| Compound | Space group | System | Method | Remark | Surface energy [J/m2] | measured |
|---|---|---|---|---|---|---|
| In8SnO8 | Fm-3m, #225 | (110) surface | DFT (r2SCAN) | - | 0.48 | - |
| Cs2MgSnTe4 | C2/c, #15 | (11-2) surface | r²SCAN+rVV10 | - | 0.25 | - |
| BaRe2Si2 | Fddd | (111) surface | DFT (r2SCAN) | - | 0.95 | - |
| Tc | P63/mmc, #194 | (10-10) surface | DFT (r2SCAN) | - | 2.75 | - |
| defect chalcopyrite MgGa2Se4 | - | (211) surface | r²SCAN+rVV10 | - | 0.67 | - |
| K2NaGaH2F4 | I4/mmm | (112) surface | r²SCAN+rVV10 | - | 0.45 | - |
| Mn3FeSi4 | R3 | (2-1-13) surface | DFT (r2SCAN) | - | 2.02 | - |
| TiSi3C4 | P3m1, #156 | (11-21) surface | DFT (r2SCAN) | may be polar | 2.62 | - |
| Hf2RhIrBi2 | P-4m2 | (112) surface | r²SCAN+rVV10 | - | 1.74 | - |
| Sc2TcAl | Fm-3m | (210) surface | DFT (r2SCAN) | - | 1.72 | - |
| Mn3Fe | Pmmm, #47 | (100) surface | DFT (r2SCAN) | - | 1.79 | - |
| Ti2ReSi | Ama2, #40 | (110) surface | DFT-PBEsol | - | 2.29 | - |
| half-Heusler LiAuSb | - | (211) surface, another cut of the same face | DFT (r2SCAN) | - | 0.41 | - |
| Fe14CoAl | Cmmm, #65 | (201) surface | DFT (r2SCAN) | - | 2.58 | - |
| BaCu3AuTe2 | P21/m, #11 | (10-3) surface | DFT (r2SCAN) | - | 0.45 | - |
| CdSb-type ZnAs | - | (101) surface | DFT (r2SCAN) | - | 0.58 | - |
| Pb4Zr3GeO12 | R3m, #160 | (10-17) surface | DFT (r2SCAN) | - | 0.92 | - |
| Fe2NiPd | P4/mmm, #123 | (101) surface | DFT (r2SCAN) | - | 2.21 | - |
| tetragonal scheelite BiVO4 | I41/a | (001) surface | r²SCAN+D4 | - | 0.58 | - |
| Hg2GeSiP4 | I-4 | (121) surface | DFT (r2SCAN) | - | 0.71 | - |
| RaZrS3 | Pnma | (120) surface | r²SCAN+rVV10 | - | 0.75 | - |
| wurtzite AlAs | P63mc, #186 | (21-30) surface | r²SCAN+rVV10 | - | 0.91 | - |
| Ti3Ru3SiP2 | P-62m, #189 | (21-31) surface | r²SCAN+rVV10 | - | 2.46 | - |
| LiFe2CrRh2O8 | P43212, #96 | (100) surface | r²SCAN+U | may be polar | 1.65 | - |
| CoBe2 | P-62m, #189 | (10-11) surface | DFT (r2SCAN) | perhaps lowered by a distortion | 2.39 | - |
| Sr3Ge2N2 | P21/m, #11 | (10-1) surface | r²SCAN+rVV10 | - | 0.91 | - |
| 24R-SiC | R3m | (11-26) surface | DFT (r2SCAN) | may be polar | 3.38 | SiC (hexagonal, P63mc): mean surface energy 3 J/m² |
| Ga4GeSe4 | Pa-3 | (210) surface | DFT (r2SCAN) | - | 0.57 | - |
| GdNiO2 | C2/m, #12 | (100) surface | r²SCAN+U | - | 0.71 | - |
| AlCrO3 | R3c | (0001) surface | r²SCAN+U | may be polar | 1.90 | - |
| Pb4HfTi3O12 | I4mm, #107 | (310) surface | DFT (r2SCAN) | - | 0.95 | - |
| Mg3Sb2 | I41/acd, #142 | (110) surface | DFT (r2SCAN) | - | 0.50 | - |